Within r²SCAN, monoclinic AgCuSe (space group Cm, No. 8) is found to have a mean Bader atomic volume of silver of 21.0 Å3, a mean Bader atomic volume of copper of 14.6 Å3 and a mean Bader atomic volume of selenium of 25.4 Å3. monoclinic Rb3Ac2PaTe6 (space group C2/m, No. 12) was studied in r2SCAN+rVV10, where its mean Bader atomic volume of rubidium equals 30.3 Å3, its mean Bader atomic volume of actinium equals 28.0 Å3, its mean Bader atomic volume of protactinium equals 25.4 Å3 and its mean Bader atomic volume of tellurium equals 54.1 Å3. Within r2SCAN+rVV10, triclinic C7H10Al3FNO12P3 (space group P-1, No. 2) is found to have a mean Bader atomic volume of fluorine of 12.3 Å3. monoclinic Sc6As2SeS3 (space group C2/m, No. 12) was studied in r²SCAN, where its mean Bader atomic volume of scandium equals 11.0 Å3, its mean Bader atomic volume of arsenic equals 28.9 Å3, its mean Bader atomic volume of selenium equals 28.5 Å3 and its mean Bader atomic volume of sulfur equals 25.6 Å3. tetragonal YSnBi2 (space group P4/mmm, No. 123) was studied in r2SCAN+rVV10, where its mean Bader atomic volume of yttrium equals 17.9 Å3, its mean Bader atomic volume of tin equals 28.6 Å3 and its mean Bader atomic volume of bismuth equals 34.4 Å3. triclinic Mg3FeCr8O16 (space group P1, No. 1) was studied in r2SCAN+U, where its mean Bader atomic volume of magnesium equals 5.2 Å3, its mean Bader atomic volume of iron equals 11.5 Å3, its mean Bader atomic volume of chromium equals 7.6 Å3 and its mean Bader atomic volume of oxygen equals 12.7 Å3. monoclinic CaLa6Y5 (space group C2/m, No. 12) was studied in r²SCAN, where its mean Bader atomic volume of calcium equals 18.7 Å3, its mean Bader atomic volume of lanthanum equals 39.5 Å3 and its mean Bader atomic volume of yttrium equals 35.8 Å3. Within r²SCAN, tetragonal V5S4 (space group I4/m, No. 87) is found to have a mean Bader atomic volume of vanadium of 10.3 Å3 and a mean Bader atomic volume of sulfur of 20.5 Å3. orthorhombic ErSnGe (space group Cmcm, No. 63) was studied in r²SCAN, where its mean Bader atomic volume of erbium equals 16.9 Å3, its mean Bader atomic volume of tin equals 27.2 Å3 and its mean Bader atomic volume of germanium equals 25.1 Å3. Y4CuTeSe2 (space group P2/m) was studied in r2SCAN+rVV10, where its mean Bader atomic volume of yttrium equals 16.6 Å3, its mean Bader atomic volume of copper equals 31.3 Å3, its mean Bader atomic volume of tellurium equals 37.8 Å3 and its mean Bader atomic volume of selenium equals 32.2 Å3. rhombohedral Au2Bi2Sb (space group R-3m, No. 166) was studied in r2SCAN+rVV10, where its mean Bader atomic volume of gold equals 24.4 Å3, its mean Bader atomic volume of bismuth equals 28.2 Å3 and its mean Bader atomic volume of antimony equals 22.6 Å3. orthorhombic Sc6Ga5Al (space group Immm, No. 71) was studied in r²SCAN, where its mean Bader atomic volume of scandium equals 12.3 Å3, its mean Bader atomic volume of gallium equals 25.2 Å3 and its mean Bader atomic volume of aluminum equals 24.7 Å3. Within r²SCAN, tetragonal ScAuAs2 (space group P4/nmm, No. 129) is found to have a mean Bader atomic volume of scandium of 11.2 Å3, a mean Bader atomic volume of gold of 19.2 Å3 and a mean Bader atomic volume of arsenic of 22.2 Å3. Within r²SCAN, orthorhombic Rb3H2(BH4) (space group Cmc21, No. 36) is found to have a mean Bader atomic volume of rubidium of 31.0 Å3, a mean Bader atomic volume of boron of 3.9 Å3 and a mean Bader atomic volume of hydrogen of 15.7 Å3. Within r²SCAN, MgTaRuRh (space group F-43m) is found to have a mean Bader atomic volume of magnesium of 4.9 Å3, a mean Bader atomic volume of tantalum of 13.9 Å3, a mean Bader atomic volume of ruthenium of 20.8 Å3 and a mean Bader atomic volume of rhodium of 20.7 Å3. orthorhombic La6Ag5Sb (space group Immm, No. 71) was studied in r²SCAN, where its mean Bader atomic volume of lanthanum equals 25.2 Å3, its mean Bader atomic volume of silver equals 30.3 Å3 and its mean Bader atomic volume of antimony equals 37.2 Å3. LaMg2PtIn (space group I4mm) was studied in r²SCAN, where its mean Bader atomic volume of lanthanum equals 23.8 Å3, its mean Bader atomic volume of magnesium equals 7.9 Å3, its mean Bader atomic volume of platinum equals 39.2 Å3 and its mean Bader atomic volume of indium equals 41.0 Å3. Within r²SCAN, tetragonal Fe2RhCu (space group I4/mmm, No. 139) is found to have a mean Bader atomic volume of iron of 10.9 Å3, a mean Bader atomic volume of rhodium of 16.5 Å3 and a mean Bader atomic volume of copper of 11.7 Å3. Within r²SCAN, La2ScMg (space group P4mm) is found to have a mean Bader atomic volume of lanthanum of 34.8 Å3, a mean Bader atomic volume of scandium of 24.7 Å3 and a mean Bader atomic volume of magnesium of 29.6 Å3. Within r2SCAN+U, monoclinic RaMn(PO4)2 (space group C2/m, No. 12) is found to have a mean Bader atomic volume of radium of 28.4 Å3, a mean Bader atomic volume of manganese of 6.5 Å3, a mean Bader atomic volume of phosphorus of 2.8 Å3 and a mean Bader atomic volume of oxygen of 14.9 Å3. CaPt3P (space group P4mm) was studied in r²SCAN, where its mean Bader atomic volume of calcium equals 12.4 Å3, its mean Bader atomic volume of platinum equals 20.5 Å3 and its mean Bader atomic volume of phosphorus equals 13.4 Å3. Within r²SCAN, tetragonal Cr2Pt9In (space group P4/mmm, No. 123) is found to have a mean Bader atomic volume of chromium of 9.5 Å3, a mean Bader atomic volume of platinum of 16.9 Å3 and a mean Bader atomic volume of indium of 12.7 Å3. Within r²SCAN, orthorhombic RbNbV2O8 (space group Pnma, No. 62) is found to have a mean Bader atomic volume of rubidium of 27.2 Å3, a mean Bader atomic volume of niobium of 8.9 Å3, a mean Bader atomic volume of vanadium of 7.7 Å3 and a mean Bader atomic volume of oxygen of 17.0 Å3. WRh2Ir (space group Amm2) was studied in r²SCAN, where its mean Bader atomic volume of tungsten equals 12.7 Å3, its mean Bader atomic volume of rhodium equals 14.1 Å3 and its mean Bader atomic volume of iridium equals 15.9 Å3.